Simulation summary

PET-MAD-S 1.6 (machine-learned potential) run on Sc2Se2Te, two-dimensional (2D) nanosheet, in-plane strain: +0.75%, biaxial finished: strain energy per atom = 1.066 meV per atom, mean normal membrane stress (tension positive) = 0.802 N/m
WC run on trigonal ordered Mg0.5Zn0.5O (P3m1), +2% biaxial (0001) strain at constant perpendicular cell length finished: strain energy per atom = 8.774 meV per atom, average in-plane stress (tensile positive) = 5.708 GPa
PET-OMat-S (machine-learned potential) run on Ti2CuAl (Cmmm), +2.4% uniaxial strain along [100] finished: strain energy per atom = 0.973 meV per atom, σ_uniaxial (tensile > 0) = 0.904 GPa
SevenNet-0 (machine-learned potential) run on Cu2NF (P-4m2), +2.4% uniaxial strain along [110] finished: strain energy per atom = -0.059 meV per atom, σ_uniaxial (tensile > 0) = -0.088 GPa
LDA run on ordered W0.5Mo0.5O3, two-dimensional (2D) nanosheet, in-plane strain: -1.5%, biaxial finished: strain energy per atom = 6.728 meV per atom, mean normal membrane stress (tension positive) = -4.260 N/m
MACE-MPA-0 (machine-learned potential) run on monoclinic Ni3PdPt4Si8 (Pm), (001) plane strained biaxially by -0.8% finished: strain energy per atom = 1.327 meV per atom, average in-plane stress (tensile positive) = -1.902 GPa
PET-MAD-S 1.6 (machine-learned potential) run on monoclinic B8N7P (Cm), +1.6% [100] uniaxial strain finished: strain energy per atom = 3.959 meV per atom, σ_uniaxial (tensile > 0) = 11.95 GPa
MACE-MPA-0 (machine-learned potential) run on K2MnPI (Ima2), +2% biaxial strain in the (100) plane (remark: not the ground state) finished: strain energy per atom = 2.939 meV per atom, average in-plane stress (tensile positive) = 0.673 GPa